{"formula": "W", "sg": "No. 229", "case": "stretched along [100] with all other stress components relaxed to a constant 8 GPa hydrostatic pressure, stress and strain in excess of their hydrostatic values", "xc": "r2SCAN", "spacing of the W-W neighbours stretched most by the load at 12.5% strain in tension [Å]": 3.535, "spacing of the W-W neighbours stretched most by the load at 15% strain in tension [Å]": 3.614, "spacing of the W-W neighbours stretched most by the load at 17.5% strain in tension [Å]": 3.692}